bare GaP(110), neutral C atom on P's site, 1.25 nm² surface cell
functional: r2SCAN+rVV10
Bader charge of the C atom (in the top atomic layer): -1.21 e
Bader charge of the C atom (in the second atomic layer): -1.46 e
Bader charge of the C atom (in the third atomic layer): -1.45 e
Bader charge of the C atom (in the fourth atomic layer): -1.45 e
Bader charge of the C atom (in the sixth atomic layer): -1.45 e

the reaction Rh(acac)3* → Rh(CH3C(O)CHC(CH2)O)(acac)2* + H* on Rh(211) precovered with 5.6 CO per nm², 1.78 nm² cell, acac: acetylacetonate
functional: harmonic transition-state theory on RPBE//rev-vdW-DF2
remark: may be too fast, as any rise to the separated fragments isn't counted; the reactant is unbound in this method, so this means little
log10 of the forward rate constant in s⁻¹ (200 °C): 8.5
log10 of the forward rate constant in s⁻¹ (300 °C): 9.2
log10 of the forward rate constant in s⁻¹ (400 °C): 9.8

thermal ALD of iridium films on Ir(111) from IrH(PF$_3$)$_4$, with NH$_3$ as the second reactant, doses: 10 Pa for 2 s then 100 Pa for 10 s, with 5 s purges
functional: a mean-field microkinetic model on r2SCAN+rVV10//rev-vdW-DF2 (worse than guessing on published processes)
remark: this model missed its lab check; unlimited, CVD-like growth from an endless supply of gas
net Ir growth per cycle (300 °C): 0.39 atoms/nm²

F adatom on Si-terminated tetragonal WSi$_2$(112) at an F precoverage of 9.6 nm⁻², surface cell area 1.24 nm²
functional: optB88-vdW//rev-vdW-DF2
remark: the same calculation in rev-vdW-DF2 missed its lab check on clean surfaces; the surface itself rearranges; may include a further rebuilding of the surface
adsorption energy (negative if bound): -4.91 eV
change in adsorption energy from the clean surface (positive if weaker): 0.73 eV

protonolysis reaction ZrF₄(g) + HBr(g) → ZrBrF₃(g) + HF(g)
functional: PW6B95-D3(BJ)//ωB97X-D3(BJ)
remark: the same calculation in ωB97M-V missed its lab check on transition metals' reaction enthalpies
reaction enthalpy at 298 K: 23.0 kJ/mol

tetragonal SrTiO3 [I4/mcm], Ir on Ti's site, charge 0, spin 1/2, about C1 symmetry, nucleus: O with 1 Ir at 1.95 Å, 1 Ti at 2.00 Å and 3 Sr at 2.65 to 2.77 Å, 1.95 Å from the atom with the most spin
functional: HSE06
remark: some of the distortion may be the host's own
isotropic ¹⁷O hyperfine coupling a: -6.61 MHz
axial ¹⁷O hyperfine coupling b (A∥ = a + 2b): -15.3 MHz
quadrupole coupling eQVzz/h of ¹⁷O: -5.18 MHz
field-gradient asymmetry η: 0.52
net spin on the atom (in its Voronoi cell): 0.093 electrons
net s spin on the atom (in its PAW sphere): 0.001 electrons

first transition state in the aqueous cleavage of the Ti-N bond of TiF3-NHTi(OH)3 (a cluster model of the oxidised surface of a nitride of Ti) by HO2⁻ (keeping its O-O bond), 3 further explicit waters, etchant at 1 mol/L, a path on which the metal first binds the new group; at this point: Ti-O forms
functional: ωB97M-V/SMD//B3LYP-D4
Ti-N Wiberg bond order (bond to the leaving group): 0.51
intrinsic atomic orbital charge on the central Ti: 1.62 e
intrinsic atomic orbital charge on the leaving N: -0.95 e
Ti-O Wiberg bond order (forming bond): 0.05

ZnO [P63mc], wurtzite structure, in biaxial tension in (10-10), equal strains in the plane, free along its normal
functional: r²SCAN
strain energy (at 12% biaxial strain): 199.3 meV/atom

2H-MoTe$_2$ (P63/mmc) with a substitutional Nb_Mo density of 2.6×10²⁰ cm⁻³ (2% of the Mo sublattice), ordered uncharged dopants in a bulk layered crystal, r2SCAN+rVV10-optimized lattice of the undoped material, spin-orbit effects ignored
functional: r2SCAN on r2SCAN+rVV10 geometries
remark: not checked against measurements; the sampled k-points may miss some valleys
Fermi level below the valence band edge (undoped host with as many holes in jellium): 0.096 eV

bilayer of GaSe-type Ga2SSe (Se-Ga-Ga-S from the bottom) on GaS sliding from AbbA BaaB to AbbA CbbC stacking, registry given bottom first, anions in caps, strained to a shared lattice constant a
functional: r2SCAN+rVV10
remark: not checked against measurements; the shear stress is rough
peak interlayer shear stress (out of AbbA BaaB stacking): 275 MPa

clean (0001) surface of β-Si$_3$N$_4$, Xe atom (bonded to Si of the surface) of reacted XeF2 (split into Xe (on Si) and 2 × F (on Si)), 0.67 nm⁻² coverage
functional: HSE06 ΔSCF on r2SCAN+rVV10 geometries
remark: its lab check passed, but had no case like this; the surface is metastable, as it has a lower form; other products may be lower; less sure, as electrons probably drifted into a level that the hole pulls down
core-level Xe 3d5/2 binding energy (from the vacuum level of the adsorbate-free surface, calibrated to one measured line): 676.91 eV

splitting of surface-bound SiHI$_2$ into adsorbed SiI$_2$ and one hydrogen adatom on the silicon-terminated (110) face of Mo$_3$Si precovered with 4.4 chlorine atoms per square nanometer, surface cell area 1.35 nm²
functional: RPBE//rev-vdW-DF2
remark: the clean surface's value is doubtful
energy of the transition state less that on the clean surface, both relative to the gas: -0.11 eV